Compound & Case & Theory & Remark & Result \\
\hline
β-Si$_3$N$_4$ (0001) surface without adsorbates & Ge atom (bonded to 4 H) of intact adsorbed GeH4, coverage 0.67 × 10¹⁴ cm⁻² & r2SCAN ΔSCF on r2SCAN+rVV10 geometries & its lab check passed, but had no case like this; the surface is metastable, as it has a lower form; a 3p hole stands in for the 3d one; at best metastable, as a reacted form is lower & core-level Ge 3d5/2 binding energy (from the vacuum level of the adsorbate-free surface, calibrated to one measured line) 36.58 eV \\
bare (100)-oriented germanium surface with asymmetric dimers in a primitive (2×2) pattern & surface Ge atom (bonded to 3 Ge, and to Zr of the adsorbate; 0.3 Å below the adsorbate-free surface's top heavy atom) beside intact adsorbed ZrCl4, coverage 0.78 × 10¹⁴ cm⁻² & HSE06 ΔSCF on r2SCAN+rVV10 geometries & its lab check passed, but had no case like this; a 3p hole stands in for the 3d one & core-level Ge 3d5/2 binding energy (from the vacuum level of the adsorbate-free surface, calibrated to one measured line) 33.57 eV; core-level Ge 3d5/2 binding-energy shift (relative to the substrate's own line) -0.25 eV \\